DFT results

compound & case & method & remark & result \\
\hline
Ge solute at the CSL-matched Mo(110)‖Ru(0001) interface & one solute per 1.05 nm² of interface, lattice-matched at 15:16 surface cells with a 24.7° twist, mismatch strain of 3% and 0.9% taken up by Ru & r2SCAN meta-GGA & not checked against measurements; an idealized interface, with no sites tried inside the Ru & lowest segregation energy, referenced to a substitutional site in bulk Mo (negative values favour segregation) -0.60 eV \\
platinum solute at the Σ3[1-10](111) symmetrical tilt grain boundary in body-centered cubic molybdenum & most open Mo substitutional site, solute coverage 1/0.69 nm⁻² & r2SCAN meta-GGA & this method missed its lab check & solute segregation energy, referenced to a substitutional site in bulk Mo (negative values favour segregation) -1.47 eV \\